DFT results

Pb-doped InP (F-43m, 6.25% of In sites substituted, 1.2×10²¹ cm⁻³) (without spin-orbit coupling, r2SCAN+rVV10 cell size and shape kept as before doping, periodically spaced neutral dopants) was studied in TASK on r²SCAN geometries (remark: not checked against measurements; its carriers are neither clearly free nor bound), where its calculated mean energy of the majority-spin Pb s level in the gap (above the valence band edge) equals 1.16 eV, its calculated bottom of the majority-spin Pb s level in the gap (above the valence band edge) equals 0.94 eV, its calculated top of the majority-spin Pb s level in the gap (above the valence band edge) equals 1.23 eV, its filling of the majority-spin Pb s level in the gap equals 98 % and its share on Pb of the majority-spin Pb s level in the gap equals 28 %. hexagonal AlN (P63mc) with Pb substituting for 2.78% of the Al atoms (1.3×10²¹ cm⁻³) (without spin-orbit coupling, periodic arrangement of neutral dopant atoms, undoped bulk r2SCAN cell dimensions) was studied in r²SCAN (remark: not checked against measurements), where its calculated mean energy of the majority-spin Pb s level in the gap (above the valence band edge) equals 2.67 eV, its calculated bottom of the majority-spin Pb s level in the gap (above the valence band edge) equals 2.50 eV, its calculated top of the majority-spin Pb s level in the gap (above the valence band edge) equals 2.76 eV, its filling of the majority-spin Pb s level in the gap equals 100 % and its share on Pb of the majority-spin Pb s level in the gap equals 34 %.